Crystal & Case & Theory & Remark & Result \\
\hline
gaseous Zr(NH2)2(NMe2)2 & name: diamidobis(dimethylamido)zirconium & G0W0@ωB97X-D3(BJ)//ωB97X-D3(BJ) & not checked against measurements & binding energy of occupied level 13 (counted from the highest, with levels of like energy grouped) 19.6 eV; binding energy of occupied level 14 (counted from the highest, with levels of like energy grouped) 22.7 eV; binding energy of occupied level 15 (counted from the highest, with levels of like energy grouped) 25.0 eV; binding energy of occupied level 16 (counted from the highest, with levels of like energy grouped) 26.8 eV; binding energy of occupied level 17 (counted from the highest, with levels of like energy grouped) 35.8 eV \\
gaseous Ta(GeH3)Cl4 & name: tetrachloro(germyl)tantalum & G0W0@ωB97X-D3(BJ)//ωB97X-D3(BJ) & not checked against measurements & binding energy of occupied level 13 (counted from the highest, with levels of like energy grouped) 14.4 eV; binding energy of occupied level 14 (counted from the highest, with levels of like energy grouped) 14.8 eV; binding energy of occupied level 15 (counted from the highest, with levels of like energy grouped) 18.4 eV; binding energy of occupied level 16 (counted from the highest, with levels of like energy grouped) 25.0 eV; binding energy of occupied level 17 (counted from the highest, with levels of like energy grouped) 25.6 eV \\
gaseous VO(OiPr) & name: isopropoxooxovanadium & G0W0@ωB97X-D3(BJ)//ωB97X-D3(BJ) & not checked against measurements & binding energy of occupied level 13 (counted from the highest, with levels of like energy grouped) 19.3 eV; binding energy of occupied level 14 (counted from the highest, with levels of like energy grouped) 22.5 eV; binding energy of occupied level 15 (counted from the highest, with levels of like energy grouped) 24.3 eV; binding energy of occupied level 16 (counted from the highest, with levels of like energy grouped) 26.7 eV; binding energy of occupied level 17 (counted from the highest, with levels of like energy grouped) 30.0 eV \\
gaseous Ir(OH)2 & name: dihydroxoiridium & G0W0@ωB97X-D3(BJ)//ωB97X-D3(BJ) & not checked against measurements; a ground state's spin is unsure; spin-contaminated & binding energy of occupied level 13 (counted from the highest, with levels of like energy grouped) 31.2 eV; binding energy of occupied level 14 (counted from the highest, with levels of like energy grouped) 31.7 eV \\
gaseous CoF(OH) & name: fluoro(hydroxo)cobalt & G0W0@ωB97X-D3(BJ)//ωB97X-D3(BJ) & not checked against measurements & binding energy of occupied level 13 (counted from the highest, with levels of like energy grouped) 15.0 eV; binding energy of occupied level 14 (counted from the highest, with levels of like energy grouped) 15.6 eV; binding energy of occupied level 15 (counted from the highest, with levels of like energy grouped) 15.9 eV; binding energy of occupied level 16 (counted from the highest, with levels of like energy grouped) 17.0 eV; binding energy of occupied level 17 (counted from the highest, with levels of like energy grouped) 17.6 eV; binding energy of occupied level 18 (counted from the highest, with levels of like energy grouped) 30.5 eV \\
gaseous PtF3 & name: platinum trifluoride & G0W0@ωB97X-D3(BJ)//ωB97X-D3(BJ) & not checked against measurements & binding energy of occupied level 13 (counted from the highest, with levels of like energy grouped) 17.2 eV; binding energy of occupied level 14 (counted from the highest, with levels of like energy grouped) 17.5 eV; binding energy of occupied level 15 (counted from the highest, with levels of like energy grouped) 18.4 eV; binding energy of occupied level 16 (counted from the highest, with levels of like energy grouped) 36.2 eV; binding energy of occupied level 17 (counted from the highest, with levels of like energy grouped) 37.0 eV \\
gaseous ZrCl3(OMe) & name: trichloro(methoxo)zirconium & G0W0@ωB97X-D3(BJ)//ωB97X-D3(BJ) & not checked against measurements & binding energy of occupied level 13 (counted from the highest, with levels of like energy grouped) 38.7 eV \\
gaseous RuS2 & name: ruthenium disulfide & G0W0@ωB97X-D3(BJ)//ωB97X-D3(BJ) & not checked against measurements; a ground state's spin is unsure & binding energy of occupied level 13 (counted from the highest, with levels of like energy grouped) 12.4 eV; binding energy of occupied level 14 (counted from the highest, with levels of like energy grouped) 12.4 eV; binding energy of occupied level 15 (counted from the highest, with levels of like energy grouped) 12.9 eV; binding energy of occupied level 16 (counted from the highest, with levels of like energy grouped) 13.4 eV; binding energy of occupied level 17 (counted from the highest, with levels of like energy grouped) 21.0 eV; binding energy of occupied level 18 (counted from the highest, with levels of like energy grouped) 21.3 eV \\
gaseous MoHCl2 & name: dichlorohydridomolybdenum & G0W0@ωB97X-D3(BJ)//ωB97X-D3(BJ) & not checked against measurements & binding energy of occupied level 13 (counted from the highest, with levels of like energy grouped) 24.8 eV \\
gaseous SiMe2(NMe2) & name: (dimethylamido)dimethylsilicon & G0W0@ωB97X-D3(BJ)//ωB97X-D3(BJ) & not checked against measurements & binding energy of occupied level 13 (counted from the highest, with levels of like energy grouped) 16.8 eV; binding energy of occupied level 14 (counted from the highest, with levels of like energy grouped) 20.5 eV; binding energy of occupied level 15 (counted from the highest, with levels of like energy grouped) 22.0 eV; binding energy of occupied level 16 (counted from the highest, with levels of like energy grouped) 22.6 eV; binding energy of occupied level 17 (counted from the highest, with levels of like energy grouped) 23.0 eV; binding energy of occupied level 18 (counted from the highest, with levels of like energy grouped) 27.7 eV \\
gaseous B(OMe)2 & name: dimethoxoboron & G0W0@ωB97X-D3(BJ)//ωB97X-D3(BJ) & not checked against measurements & binding energy of occupied level 13 (counted from the highest, with levels of like energy grouped) 18.2 eV; binding energy of occupied level 14 (counted from the highest, with levels of like energy grouped) 22.8 eV; binding energy of occupied level 15 (counted from the highest, with levels of like energy grouped) 23.5 eV; binding energy of occupied level 16 (counted from the highest, with levels of like energy grouped) 31.6 eV; binding energy of occupied level 17 (counted from the highest, with levels of like energy grouped) 32.3 eV \\
gaseous Ni(EtCp) & name: (ethylcyclopentadienyl)nickel & G0W0@ωB97X-D3(BJ)//ωB97X-D3(BJ) & not checked against measurements & binding energy of occupied level 13 (counted from the highest, with levels of like energy grouped) 10.5 eV; binding energy of occupied level 14 (counted from the highest, with levels of like energy grouped) 11.8 eV; binding energy of occupied level 15 (counted from the highest, with levels of like energy grouped) 11.9 eV; binding energy of occupied level 16 (counted from the highest, with levels of like energy grouped) 12.0 eV; binding energy of occupied level 17 (counted from the highest, with levels of like energy grouped) 12.4 eV; binding energy of occupied level 18 (counted from the highest, with levels of like energy grouped) 12.5 eV \\